DFT results

ωB97M-V//r2SCAN+rVV10 gives the etch step (*Si)SiF3 + HF(g) + HF(g) → *SiH + HF(g) + SiF4(g) (HF breaking the last Si-Si back bond, with a second HF as the proton's relay; once the site has reacted with 2 HF) on Si(111), with one H on each top Si atom (1.15 nm² cell) (remark: r2SCAN+rVV10 missed its lab check on barriers) an activation energy from the adsorbed state of 1.88 eV, an E_TS − E_separated reactants of 1.27 eV and a barrier for the reverse step, starting from an intermediate of 3.49 eV.

rev-vdW-DF2//r2SCAN+rVV10 predicts that the reaction OH* + phenol → OPh* + H2O on methylated amorphous SiO2 (a model of SiOCH), with 2.8 Si-CH3 and 1.4 OH per nm² (1.45 nm² cell) (remark: r2SCAN+rVV10 missed its lab check on barriers; one patch of a glass that a learned potential made; the slab may have a lower form) has an activation barrier from the adsorbed state of 1.47 eV and an energy of the transition state with respect to the separated reactants of 0.67 eV.